Computed values

1. SrGa3Al4 (P4/mmm, tetragonal): DFT-PBEsol V/N 19.9 Å³ per atom
2. Cd3Zn3SeTe5 (P3m1, trigonal): DFT (LDA) (remark: doubtful: the gap is so narrow that the bands may be inverted) electron effective mass m* 0.05 mₑ
3. In2Ga3As2Sb3 (R3m), -1% biaxial strain in the (10-10) plane: DFT-PBEsol V/N 28.1 Å³ per atom
4. CuPdP (F-43m, cubic): DFT-PBEsol K_0 160 GPa
5. WNbMoAl (P4mm, tetragonal), on the lattice of TiNbMoAl: DFT-PBEsol e-ph resistivity at room temperature (I ∥ ab) 69.90 μΩ·cm, phonon-limited electrical resistivity ρ_c at room temperature 84.57 μΩ·cm, electron-phonon coupling constant λ 1.063, electron mean free path at room temperature 1.539 nm
6. Al4NP2As (Pmm2, orthorhombic), -1% uniaxial strain along [001]: WC calculated electronic band gap 0.84 eV
7. MgSnS2 (P3m1): BEEF-vdW V/N 25.7 Å³ per atom
8. Bi2Sc2STe5 (R3m): DFT-HSE06 calculated smallest direct gap 1.173 eV, harmonic average of the effective mass of holes over crystal directions 0.522 mₑ
9. RhGaS (Pmn21, orthorhombic), -2% uniaxial strain along [010]: DFT-HSE06 calculated electronic band gap 0.73 eV
10. Pb2CdS2Se (Cm, monoclinic), +3% biaxial strain in the (001) plane: DFT (LDA) calculated smallest direct gap 0.984 eV
11. Mg3Zn3S2Te4 (P3m1, trigonal): MACE-MPA-0 (machine-learned potential) (remark: without LO-TO splitting) highest phonon wavenumber at q = 0 (without LO–TO splitting) 348 1/cm
12. PbSnSeTe (Amm2, orthorhombic), +2% biaxial strain in the (010) plane: HSE12s calculated electronic band gap 0.20 eV
13. ordered Ga0.5Al0.5N (Pmmn, orthorhombic), at 8 GPa: DFT-r2SCAN calculated electronic band gap 3.03 eV
14. CaCu2SiS4 (I-42m, tetragonal), -0.8% uniaxial strain along [100]: DFT-HSE06 lowest zone-centre optic mode frequency (negative when imaginary) 69.34 1/cm
15. BeTe (F-43m, cubic), -2.25% uniaxial strain along [110]: LDA (VWN) calculated electronic band gap 1.72 eV [experiment: unstrained BeTe (zinc blende, F-43m): band gap = 2.8 eV (300 K, indirect, optical reflection)]
16. NbAl (Cmcm, orthorhombic): DFT-HSE06 (remark: without LO-TO splitting) highest phonon wavenumber at q = 0 (without LO–TO splitting) 478 1/cm
17. Nb2Mo4IrPt (Pm): DFT-r2SCAN mass density 12.42 g/cm3, average nearest-neighbor distance 2.564 angstrom, length of lattice vector a 5.040 angstrom, unit-cell edge length b 5.025 angstrom, c 5.052 angstrom, conventional unit cell angle β 90.48 deg
18. hexagonal Li3Sb: MS1 calculated electronic band gap 0.72 eV [experiment: band gap = 1.0 eV (hexagonal, n-type photocathode)]
19. HgGaI (P3m1, trigonal): r2SCAN+rVV10 K_0 19 GPa
20. Cd3S2Se (Cmc21): DFT-r2SCAN lowest zone-centre optic mode frequency (negative when imaginary) 38.96 1/cm, average κ_L at room temperature 7.868 W/(m K), directionally averaged lattice thermal conductivity at room temperature without isotope scattering 8.063 W/(m K)
21. ZrTi2N3 (P4/mmm, tetragonal): PET-OMat-S (machine-learned potential) lowest zone-centre optic mode frequency (negative when imaginary) 101.9 1/cm
22. Nb5Fe (P4/mmm, tetragonal): DFT (LDA) V/N 16.1 Å³ per atom
23. GaAl3P3Sb (Cm): DFT-r2SCAN V/N 22.5 Å³ per atom
24. Mg4VO5 (I4/m, tetragonal): DFT-r2SCAN (remark: not the ground state) largest on-site spin moment 2.360 Bohr magnetons